DFT results

Formula; Case; Theory; Remark; Initial-state Bader charge of Ta (no core hole) [e]; Bader charge on Ta in the core-hole state, including the charge of the hole [e]; CLS_max − CLS_min for Ta 4f7/2 over like atoms (initial state) [eV]
bare cubic TaN(100), distorted; "surface Ta atom (bonded to 5 N, and to O of the adsorbate; 0.6 Å below the adsorbate-free surface's top heavy atom; one of 3 alike) beside intact adsorbed Si(OEt)4, coverage 0.65 per nm²"; r2SCAN on r2SCAN+rVV10 geometries; "the thin slab distorts; the surface is metastable, as it has a lower form"; 1.86; 1.36; 0.06